First-principles data

| formula | space group | functional | wire-grid polarizer extinction ratio at 193 nm [dB] | wire grid polarizer transmission (193 nm) [%] |
|---|---|---|---|---|
| ZnBiAs | P1 | Meep, on r²SCAN | 10.6 | 27 |